{"formula": "NiInBi", "sg": "F4̄3m", "xc": "r²SCAN", "elastic constant (C11) [GPa]": 140, "elastic constant (C12) [GPa]": 53.2, "elastic constant (C44) [GPa]": 22.9}
{"formula": "RuC₄O₄F₆", "sg": "P1̄", "xc": "r2SCAN+rVV10", "elastic constant (C24) [GPa]": 7.3, "elastic constant (C25) [GPa]": 2.1, "elastic constant (C26) [GPa]": 5.1, "elastic constant (C34) [GPa]": -4.6, "elastic constant (C35) [GPa]": -2.8, "elastic constant (C36) [GPa]": 2.5}
{"formula": "H-type La2Si2O7", "sg": "P-1", "xc": "r²SCAN", "elastic constant (C44) [GPa]": 32.7, "elastic constant (C55) [GPa]": 45.2, "elastic constant (C66) [GPa]": 41.5, "elastic constant (C14) [GPa]": -1.0, "elastic constant (C15) [GPa]": 16.3, "elastic constant (C16) [GPa]": -7.6}
{"formula": "Mo₂RuB₂", "sg": "Pnnm", "xc": "r²SCAN", "elastic constant (C11) [GPa]": 511, "elastic constant (C12) [GPa]": 193, "elastic constant (C13) [GPa]": 232, "elastic constant (C22) [GPa]": 566, "elastic constant (C23) [GPa]": 224, "elastic constant (C33) [GPa]": 493}
{"formula": "InTeBr", "sg": "P21/c", "xc": "r2SCAN+rVV10", "elastic constant (C46) [GPa]": -4.7}
{"formula": "Mg₄W₂O₉", "sg": "C2/c", "xc": "r2SCAN+U", "elastic constant (C44) [GPa]": 70.0, "elastic constant (C55) [GPa]": 66.7, "elastic constant (C66) [GPa]": 85.2, "elastic constant (C15) [GPa]": 4.5, "elastic constant (C25) [GPa]": -2.9, "elastic constant (C35) [GPa]": -0.5}
{"formula": "Cs₂Ag₂Ni(SCN)₆·2H₂O", "sg": "P2₁/c", "xc": "r2SCAN+rVV10", "elastic constant (C46) [GPa]": -0.5}
{"formula": "Rh₂SiAs", "sg": "Pmc2₁", "xc": "r²SCAN", "elastic constant (C44) [GPa]": 103, "elastic constant (C55) [GPa]": 92.5, "elastic constant (C66) [GPa]": 99.1}